Computed values

1. amorphous Mo50Nb32Ni18: r2SCAN (remark: a learned potential made the glass; some cells are partly ordered; this method failed its lab check) overall thermal conductivity λ at 300 K 7.23 W/m-K, electronic thermal conductivity at 300 K 6.42 W/m-K, κph at 300 K 0.81 W/m-K